Compound & Space group & Theory & Result \\
\hline
Ni2P3O10 & P21/m & r2SCAN+U & nearest neighbours (P–O) 1.49 Å; nearest neighbours (Ni–O) 1.98 Å \\
LiTl$_2$MnBr$_6$ & P2$_1$/c, monoclinic & r2SCAN+U+rVV10 & nearest neighbours (Mn–Br) 2.51 Å; nearest neighbours (Li–Br) 2.53 Å; nearest neighbours (Tl–Br) 3.30 Å \\
SrAlH$_5$ & Pbcm, orthorhombic & DFT-r2SCAN & nearest neighbours (Al–H) 1.64 Å; nearest neighbours (Sr–H) 2.40 Å \\
Cu2SnCl6 & R-3 & r2SCAN+rVV10 & nearest neighbours (Cu–Cl) 2.22 Å; nearest neighbours (Sn–Cl) 2.48 Å \\
In3SnBi & C2/m & r2SCAN+rVV10 & nearest neighbours (Sn–Sn) 3.03 Å; nearest neighbours (In–In) 3.04 Å; nearest neighbours (Sn–Bi) 3.12 Å \\
NiMnTe2 & P21/c & r2SCAN+rVV10 & nearest neighbours (Ni–Te) 2.50 Å; nearest neighbours (Ni–Mn) 2.64 Å \\
NiAsS & Pca21 & DFT-r2SCAN & nearest neighbours (As–S) 2.28 Å; nearest neighbours (Ni–S) 2.34 Å \\
HfRh$_3$H & Pm$\bar{3}$m, cubic & DFT-r2SCAN & nearest neighbours (Rh–H) 1.98 Å; nearest neighbours (Hf–Rh) 2.80 Å \\
Zr2MoGa & P4/mmm & DFT-r2SCAN & nearest neighbours (Zr–Ga) 2.90 Å; nearest neighbours (Zr–Mo) 2.90 Å \\
C$_{16}$H$_{14}$N$_2$O$_6$S$_2$ & P2$_1$/c, monoclinic & r2SCAN+rVV10 & nearest neighbours (H–N) 1.02 Å; nearest neighbours (C–H) 1.08 Å; nearest neighbours (C–O) 1.22 Å; nearest neighbours (C–C) 1.33 Å; nearest neighbours (O–S) 1.43 Å \\
C$_{16}$H$_{10}$CrO$_6$S & P2$_1$/m, monoclinic & r2SCAN+rVV10 & nearest neighbours (H–C) 1.08 Å; nearest neighbours (C–O) 1.15 Å; nearest neighbours (C–C) 1.38 Å; nearest neighbours (C–S) 1.72 Å; nearest neighbours (Cr–C) 1.85 Å \\
VOI & Pmmn & r2SCAN+U+rVV10 & nearest neighbours (V–O) 1.97 Å; nearest neighbours (V–I) 2.73 Å \\